DFT results

When a neutral Ga-on-In antisite (site 3 of 3) in In3Ga4AsSb6 (P1) (28-atom cell, from the pure elements) is calculated with DFT-r2SCAN, the formation energy E<sub>f</sub> is -0.03 eV. We ran MACE-MPA-0 (machine-learned potential) on a neutral sulfur vacancy (V<sub>S</sub>) (site 5 of 5) in Pt<sub>2</sub>Sn<sub>2</sub>S<sub>7</sub>Te (#8) (24-atom supercell, referenced to the pure elements) and found that its formation energy E<sub>f</sub> is 1.61 eV. We ran DFT-r2SCAN on a neutral scandium vacancy (V<sub>Sc</sub>) (3-fold site) in Sc<sub>3</sub>C<sub>2</sub> (#164) (35-atom supercell, C-rich conditions) and found that its formation energy E<sub>f</sub> is 4.17 eV. When a neutral Cd-on-Zn antisite in MgCdZn2O4 (P-42m) (32-atom cell, from the pure elements) is calculated with DFT (LDA) (remark: doubtful: it includes the strain energy of another functional's geometry), the formation energy E<sub>f</sub> is 0.98 eV.